{"compound": "C15 HfW₂", "experiment": "density = 17.03 g/cm³ (Cu2Mg type)", "method": "r²SCAN", "density [g/cm3]": 16.61, "cohesion energy [eV atom⁻¹]": 7.60, "density of states at the Fermi level [per eV per atom]": 0.36}
{"compound": "Y₁₁Al₂Ge₈", "space_group": "I4/mmm", "method": "r²SCAN", "density [g/cm3]": 5.41, "decomposition energy ΔEd (compound minus competing phases) [meV per atom]": 20, "cohesion energy [eV atom⁻¹]": 4.90, "density of states at the Fermi level [per eV per atom]": 0.37}
{"compound": "CsIr4Al3Ge", "space_group": "P4/nmm", "method": "r²SCAN+rVV10", "density [g/cm3]": 10.95, "cohesion energy [eV atom⁻¹]": 5.91, "density of states at the Fermi level [per eV per atom]": 0.277}
{"compound": "AcNi₂As₂", "space_group": "I4/mmm", "method": "r²SCAN", "density [g/cm3]": 8.78, "decomposition energy ΔEd (compound minus competing phases) [meV per atom]": 38, "cohesion energy [eV atom⁻¹]": 4.56, "density of states at the Fermi level [per eV per atom]": 0.61}
{"compound": "La₇Cu₆RhO₂₁", "space_group": "R3̄", "method": "r²SCAN", "density [g/cm3]": 7.28, "decomposition energy ΔEd (compound minus competing phases) [meV per atom]": 5, "cohesion energy [eV atom⁻¹]": 5.59}
{"compound": "K₂PdSe₂", "space_group": "C2/m", "method": "r²SCAN+rVV10", "density [g/cm3]": 4.03, "decomposition energy ΔEd (compound minus competing phases) [meV per atom]": 44, "cohesion energy [eV atom⁻¹]": 3.34}
{"compound": "MnCo", "space_group": "P4/mmm", "method": "r²SCAN", "density [g/cm3]": 7.76, "decomposition energy ΔEd (compound minus competing phases) [meV per atom]": 46, "cohesion energy [eV atom⁻¹]": 4.12, "density of states at the Fermi level [per eV per atom]": 0.48}
{"compound": "Ba₂₆HfCO₂₆", "space_group": "Fm3̄m", "method": "r²SCAN0", "density [g/cm3]": 6.20, "decomposition energy ΔEd (compound minus competing phases) [meV per atom]": 60}